Calculated properties

Calculations on one impact of a neutral 50 eV Ar atom on clean m-HfO$_{2}$($\bar{1}$11) (incident at 75° from the normal, on a line that passes 0.52 Å from O at the top and 1.84 Å from Hf 0.9 Å below the top, slab at 0 K, depths below the host's highest atom, negative above it) with r2SCAN molecular dynamics (remark: one trajectory, not a mean) yield a projectile d$_{NN}$ (t = 25.9 fs) of 3.18 Å, a projectile d$_{NN}$ (t = 30.1 fs) of 2.91 Å, a projectile d$_{NN}$ (t = 46.9 fs) of 2.29 Å, a projectile d$_{NN}$ (t = 57.9 fs) of 1.46 Å, a projectile d$_{NN}$ (t = 61.3 fs) of 1.63 Å and a projectile d$_{NN}$ (t = 86.9 fs) of 2.61 Å.